Simulation summary

At the r2SCAN+rVV10 level, the 119Sn Mössbauer spectrum of Sn2Bi2Po5 (P-3m1) shows an isomer shift against CaSnO3 or SnO2 (Sn) of 3.38 mm/s, a quadrupole splitting (Sn) of -0.01 mm/s, a field gradient Vzz (Sn) of 0.176 ×10²¹ V/m² and a field gradient's asymmetry (Sn) of 0.00.
According to r2SCAN+rVV10, the 119Sn Mössbauer spectrum of In2Sn2S5 (C2/m) has an isomer shift against CaSnO3 or SnO2 (Sn) of 3.68 mm/s, a quadrupole splitting (Sn) of 0.39 mm/s, a field gradient Vzz (Sn) of -4.73 ×10²¹ V/m² and a field gradient's asymmetry (Sn) of 0.13.
At the r²SCAN level, the 119Sn Mössbauer spectrum of Ba7Sn(BO3)6 (R-3) shows an isomer shift against CaSnO3 or SnO2 (Sn) of 0.04 mm/s, a quadrupole splitting (Sn) of -0.16 mm/s, a field gradient Vzz (Sn) of 1.91 ×10²¹ V/m² and a field gradient's asymmetry (Sn) of 0.00.
According to r2SCAN+rVV10, the 119Sn Mössbauer spectrum of SnSb3Te6 (Cm) has an isomer shift against CaSnO3 or SnO2 (Sn) of 2.87 mm/s, a quadrupole splitting (Sn) of -0.11 mm/s, a field gradient Vzz (Sn) of 1.28 ×10²¹ V/m² and a field gradient's asymmetry (Sn) of 0.72.